Calculated properties

| Formula | Space group | Case | Method | Calculated band gap [eV] |
|---|---|---|---|---|
| cubic MgAgSn | F-43m, no. 216 | (110)-oriented surface, d_slab = 18.2 Å | r2SCAN+SOC | 0.00 |
| hexagonal Sc4SnBiN2 | P-6m2, no. 187 | (11-20)-oriented surface, d_slab = 5.0 Å | DFT-r2SCAN | 0.00 |
| CsRb4F5 | C2/m | (100) surface, 5.8 Å film | DFT-PBEsol | 3.50 |
| triclinic FrAgSnCl5F | P1, no. 1 | - | HISS | 4.49 |
| tetragonal Zr5Mo | P4/mmm, no. 123 | (110)-oriented surface, d_slab = 9.3 Å | v2-sregTM | 0.00 |
| orthorhombic CoAsO4 | Imma, no. 74 | - | DFT-HSE06 | 4.22 |
| tetragonal BaVNiAs2 | I-4m2, no. 119 | (100)-oriented surface, d_slab = 7.9 Å | PBEsol+DMFT | 0.00 |
| orthorhombic Ba2SrCaP2O | Immm, no. 71 | - | WC | 0.36 |
| monoclinic Ti2IrGe2 | C2/m, no. 12 | - | HISS | 0.00 |
| tetragonal Ti4WCo3 | P4/mmm, no. 123 | (110)-oriented surface, d_slab = 6.4 Å | DFT-HSE06 | 0.00 |
| rhombohedral K4HgP2 | R-3m, no. 166 | (11-20)-oriented surface, d_slab = 11.2 Å | DFT-r2SCAN | 0.90 |
| rhombohedral CdSbO3 | R3, no. 146 | - | DFT-HSE06 | 2.20 |